The band of the Si-H stretch of SiH bonded to Ge and two Si (one mode per cell) at the reacting site before the step Cl* + H* → HCl(g) (at two bonded surface atoms (Ge-Cl and Ge-H)) on otherwise H-covered Si(110) (1.3 nm² cell) was studied in rev-vdW-DF2, where its harmonic frequency equals 2085 cm^-1.